First-principles data

willemite-II Si3N4 (I-43d, #220), point defect C_N, C doping level: 12.5% / WC / calculated energy gap between occupied and unoccupied states 0.000 eV
ordered In0.75Ga0.25P (P1, #1), point defect Ti_In (site 3 of 3), 1 of 12 replaced / HSE06 / calculated energy gap between occupied and unoccupied states 1.244 eV / total spin moment per cell 1 Bohr magnetons / max. atomic spin moment m_s 0.753 Bohr magnetons
Si3As4 (P-43m, #215), point defect Sn_As, 1 of 16 replaced / PW91 / calculated energy gap between occupied and unoccupied states 0.000 eV
GeSb2Se2Te2 (R3m), neutral Se vacancy (6-fold site), 28-atom cell / rVV10 / calculated energy gap between occupied and unoccupied states 0.058 eV
GeSi4 (Cm), neutral Ge vacancy (site 2 of 2), 30-atom cell / PBEsol / calculated energy gap between occupied and unoccupied states 0.000 eV
In2GaAs3 (I-4m2), S substituting for As (next to 2 Ga and 2 In), 1 in 15 / PBEsol / calculated energy gap between occupied and unoccupied states 0.000 eV
Mo2W2Se5Te3 (P3m1, #156) / rev-vdW-DF2 / calculated energy gap between occupied and unoccupied states 0.165 eV
Ge2Sb2Te5 (Cm, #8), point defect Al_Ge (site 2 of 2), 1 of 8 replaced / r²SCAN / calculated energy gap between occupied and unoccupied states 0.000 eV
TiSSe, 2D slab / GFN1-xTB (tight binding) / calculated energy gap between occupied and unoccupied states 0.077 eV
BiSbSeTe2 (Cm, #8) / LDA / calculated energy gap between occupied and unoccupied states 0.132 eV
GeSi5 (C2/m, #12), neutral point defect V_Si (site 3 of 3), 36-atom simulation cell / PBEsol / calculated energy gap between occupied and unoccupied states 0.000 eV
GaIn3As2Sb2 (P3m1, #156), point defect Pb_Ga, 1 of 4 replaced / PBEsol / calculated energy gap between occupied and unoccupied states 0.000 eV
Ti2ZrHfO8 (Pmm2, #25), point defect N_O (site 4 of 8), 1 of 16 replaced / r²SCAN / calculated energy gap between occupied and unoccupied states 0.952 eV
ordered Si0.5Sn0.5 (F-43m, #216), neutral point defect V_Sn, 32-atom simulation cell / PBEsol (remark: doubtful: the moment doesn't fit the electron count, so bands are partly filled on this k-mesh) / calculated energy gap between occupied and unoccupied states 0.000 eV
PtK2F6 (P-3m1, #164), point defect O_F, O doping level: 16.7% / HSE06@PBE / calculated energy gap between occupied and unoccupied states 2.225 eV / total spin moment per cell 1 Bohr magnetons / max. atomic spin moment m_s 0.385 Bohr magnetons
ordered HfSe1.75Te0.25 (Pm, #6), point defect S_Se (site 4 of 7), 1 of 14 replaced / LDA / calculated energy gap between occupied and unoccupied states 0.000 eV